DFT results

tetragonal Cs3O4Pt in I4/mmm, tetragonal by r2SCAN+rVV10 => net magnetic moment μ 0.00 μB per atom